Calculated properties

(11-20) rhombohedral antimony surface, thickness t = 4.4 Å
functional: DFT-r2SCAN
remark: doubtful: the k-mesh, or the interpolation on it, may be too coarse
E_vac − EF: 4.47 eV
observed: Sb (R-3m): work function = 4.55 eV (polycrystal, preferred literature value)

Mn3Ir, (0001)-oriented film, thickness t ≈ 8 Å
functional: DFT-PBEsol
E_vac − EF: 5.11 eV